Q: What does WC give for NiFe (space group Pm-3m) (remark: doubtful: it includes the strain energy of another functional's geometry)?
A: The ΔE (vs. P42/mmc phase) is 145.5 meV per atom.

Task: estimate the RPA@r2SCAN result for PtS (space group P63mc).
Answer: ΔE (vs. P42/mmc phase) 583.9 meV per atom